Calculated properties

r2SCAN meta-GGA predicts that Al self-diffusion along the Σ5 (001) twist grain boundary in fcc Al (remark: this method missed its lab check) has a V_Al migration barrier along [310] of 0.20 eV, a V_Al migration barrier along [-130] of 0.23 eV, a diffusion barrier of the Al self-interstitial along [310] of 0.25 eV and a diffusion barrier of the Al self-interstitial along [-130] of 0.25 eV.